First-principles data

anatase TiO2 co-doped with 1 Nd and 1 Ta on Ti sites per 16 formula units, most stable of the configurations tested, unstressed, P1 space group by r2SCAN+rVV10 (remark: not checked against measurements; 4f levels left out) → relative contribution of O orbitals to the VB edge 0.96, relative contribution of Ti orbitals to the CB edge 0.95
perovskite BaTiO3 with 4 Ca for Ba and 4 Hf for Ti in 8 formula units, one quasi-random cell, stress-free, space group P1 by r2SCAN+rVV10 (remark: not checked against measurements) → relative contribution of O orbitals to the VB edge 0.97, relative contribution of Ti orbitals to the CB edge 0.84, relative contribution of Hf orbitals to the CB edge 0.07, relative contribution of O orbitals to the CB edge 0.07
perovskite BaTiO3 with 1 Al for Ti and 1 interstitial H in 8 formula units, lowest arrangement found, stress-free, space group P1 by r2SCAN+rVV10 (remark: not checked against measurements) → relative contribution of O orbitals to the VB edge 0.98, relative contribution of Ti orbitals to the CB edge 0.92, relative contribution of O orbitals to the CB edge 0.07
perovskite SrTiO3 with 6 Ca for Sr and 6 Zr for Ti in 8 formula units, one quasi-random cell, stress-free, space group P1 by r2SCAN+rVV10 (remark: not checked against measurements) → relative contribution of O orbitals to the VB edge 0.96, relative contribution of Ti orbitals to the CB edge 0.74, relative contribution of Zr orbitals to the CB edge 0.14, relative contribution of O orbitals to the CB edge 0.10
perovskite KTaO3 with 2 Na for K in 8 formula units, one quasi-random cell, stress-free, space group P4/mmm by r2SCAN+rVV10 (remark: not checked against measurements; its symmetry isn't settled) → relative contribution of O orbitals to the VB edge 1, relative contribution of Ta orbitals to the CB edge 0.95
TiO2/HfO2 superlattice (anatase structure, (100) orientation), 2 and 1 cation planes in turn, stress-free, space group Imma by r2SCAN+rVV10 (remark: not checked against measurements; functionals give different space groups) → relative contribution of O orbitals to the VB edge 0.97, relative contribution of Ti orbitals to the CB edge 0.93
Ba5Hf4O13 (Ruddlesden-Popper), unstressed I4/mmm structure by r2SCAN+rVV10 (remark: not checked against measurements) → relative contribution of O orbitals to the VB edge 0.99, relative contribution of Hf orbitals to the CB edge 0.88, relative contribution of Ba orbitals to the CB edge 0.08
(Ga, Cl) co-doped rutile TiO2 with 1 Ga replacing Ti and 1 Cl replacing O in 16 formula units, minimum-energy configuration among those examined, no residual stress, sp. gr. Cm by r2SCAN+rVV10 (remark: not checked against measurements; the rutile cell can't hold a distortion that may lower it) → relative contribution of O orbitals to the VB edge 0.94, relative contribution of Ti orbitals to the CB edge 0.94, relative contribution of O orbitals to the CB edge 0.05
perovskite SrZrO3 with 1 Y for Zr and 1 Ta for Zr in 8 formula units, lowest arrangement found, stress-free, space group P-1 by r2SCAN+rVV10 (remark: not checked against measurements) → relative contribution of O orbitals to the VB edge 0.86, relative contribution of Y orbitals to the VB edge 0.10, relative contribution of Zr orbitals to the CB edge 0.49, relative contribution of Ta orbitals to the CB edge 0.39, relative contribution of O orbitals to the CB edge 0.07, relative contribution of Sr orbitals to the CB edge 0.05
NaCl-type MgO supercell (16 f.u.) with 1 B and 1 Li substituting for Mg, minimum-energy configuration among those examined, no residual stress, sp. gr. Cm by r2SCAN+rVV10 (remark: not checked against measurements) → relative contribution of O orbitals to the VB edge 0.97, relative contribution of O orbitals to the CB edge 0.49, relative contribution of Mg orbitals to the CB edge 0.41, relative contribution of B orbitals to the CB edge 0.09
rock-salt CaO with 4 Ba for Ca in 16 formula units, one quasi-random cell, stress-free, space group P1 by r2SCAN+rVV10 (remark: not checked against measurements) → relative contribution of O orbitals to the VB edge 0.84, relative contribution of Ba orbitals to the VB edge 0.14, relative contribution of Ca orbitals to the CB edge 0.67, relative contribution of Ba orbitals to the CB edge 0.27, relative contribution of O orbitals to the CB edge 0.06